Computed values

Compound, Space group, Case, Functional, Remark, "Binding energy Eb between the vacancy and the Ar interstitial (zero-point vibrations omitted, positive if binding is favourable) [eV]", "Binding energy Eb between the vacancy and the Ar interstitial (zero-point vibrations included, positive if binding is favourable) [eV]"
NTa, "P-6m2, No. 187", "Ar trapped at a vacancy of Ta, argon with 6 N and 8 Ta in its coordination shell", r2SCAN, "not checked against measurements; the small cell strains the interstitial, raising its energy; a lower, broken-up form of the interstitial isn't counted", 10.19, 10.21